Al2CaO4-II, absolute temperature 300 K by DFT (r2SCAN) → median free path (heat carriers) 12 nm, median speed (heat carriers) 3.2 km/s, median lifetime (heat carriers) 3.8 ps
Nd2TeS2 (P-3m1, #164), absolute temperature 600 K by r²SCAN+rVV10 → median free path (heat carriers) 13 nm, median speed (heat carriers) 2.0 km/s, median lifetime (heat carriers) 6.0 ps
NiV2O6 (P-1), at 300 K by r²SCAN+U → median free path (heat carriers) 33 nm, median speed (heat carriers) 3.6 km/s, median lifetime (heat carriers) 7.5 ps
ZrSrSi2O7 (P21/c, #14), absolute temperature 300 K by DFT (r2SCAN) → median free path (heat carriers) 44 nm, median speed (heat carriers) 3.2 km/s, median lifetime (heat carriers) 11 ps
CoAuO2 (R-3m), at 600 K by r²SCAN+U → median free path (heat carriers) 37 nm, median speed (heat carriers) 4.0 km/s, median lifetime (heat carriers) 8.2 ps
Lu2Ge2O7 (P41212, #92), absolute temperature 300 K by DFT (r2SCAN) → median free path (heat carriers) 52 nm, median speed (heat carriers) 2.6 km/s, median lifetime (heat carriers) 16 ps
LaBa3S4 (P2/c, #13), absolute temperature 300 K by r²SCAN+rVV10 → median free path (heat carriers) 87 nm, median speed (heat carriers) 2.1 km/s, median lifetime (heat carriers) 39 ps
NiSr4O6 (R-3c, #167), absolute temperature 300 K by r²SCAN+U → median free path (heat carriers) 27 nm, median speed (heat carriers) 2.9 km/s, median lifetime (heat carriers) 8.0 ps